PBEsol ΔSCF on r2SCAN geometries gives interstitial Cl neighboring substitutional Sb in silicon-I (charge 0, atom: Sb with 6 Si at 2.53 to 3.04 Å and 1 Cl at 2.69 Å, part of the defect) (remark: such values missed their lab check, which had only other elements; one k-point can split like atoms by about 0.3 eV) a Sb 3d core-level shift with respect to Sb_Si in the +1 charge state of -1.00 eV.

PBEsol ΔSCF on r2SCAN geometries gives a vacant Sn site neighboring Sn-site Sb in rutile stannic oxide (charge -3, atom: Sb with 6 O at 1.89 to 2.07 Å, part of the defect) (remark: such values missed their lab check, which had only other elements) a Sb 3d core-level shift with respect to Sb_Sn in the +1 charge state of -1.82 eV.

PBEsol ΔSCF on r2SCAN geometries gives Ga-site Sb in wurtzite gallium(III) nitride [P6_3mc] (charge 0, atom: Sb with 4 N at 2.09 to 2.67 Å, part of the defect) (remark: such values missed their lab check, which had only other elements) a Sb 3d core-level shift with respect to Sb_Ga in the +2 charge state of -2.11 eV.

r2SCAN ΔSCF gives Si-site Sb in alpha-quartz silicon dioxide (charge -1, atom: Sb with 4 O at 1.98 to 2.09 Å, part of the defect) (remark: such values missed their lab check, which had only other elements) a Sb 3d core-level shift with respect to Sb_Si in the +1 charge state of -4.82 eV, an initial-state contribution to the Sb 3d core-level shift relative to substitutional Sb on the Si site in charge state +1 of -4.89 eV and a final-state component of the Sb 3d CLS (vs. Sb_Si with q = +1) of 0.07 eV.